SnO2 in Pnma, (001) surface, 11.3 Å film; HISS; ionization potential 10.06 eV [measured: SnO2 (P42/mnm): ionisation energy = 7.9 eV]
orthorhombic CaNaClBr2(100) surface in #63, 8.2 Å film; r2SCAN+D3(BJ); ionization potential 6.50 eV
monoclinic Sn2VS5Se in #8, 2D form, 1 layer; HSE06+D3(BJ) (remark: doubtful); ionization potential 6.52 eV
rhombohedral AlCdSbS(11-20) surface in #160, 4.3 Å film; HISS; ionization potential 6.14 eV
Ge2Si10H3, 2D form, with Br for the outermost H; sX-LDA; ionization potential 5.80 eV
NiBa2F6, film with its surfaces parallel to the (0001) planes, about 9 Å thick (on the ordered crystal's own axes); r2SCAN meta-GGA; ionization potential 4.54 eV
cubic MnRbFrF6(110) surface in #216, 12.5 Å film; DFT (PBEsol); ionization potential 6.68 eV
monoclinic HfCu2Se3(110) surface in #12, 7.5 Å film; HSE06 hybrid DFT; ionization potential 5.94 eV
hexagonal ScRbTe2(11-20) surface in #194, 6.4 Å film; GAM; ionization potential 3.89 eV
monoclinic BiSbSe2Te in #11, 2D form, 2 layers; HSE06+D3; ionization potential 5.79 eV
RaO in P63/mmc, (11-20) surface, 11.6 Å film; r2SCAN+SOC; ionization potential 2.10 eV
monoclinic AgBaAsTe3(110) surface in #11, 3.9 Å film; TM; ionization potential 4.75 eV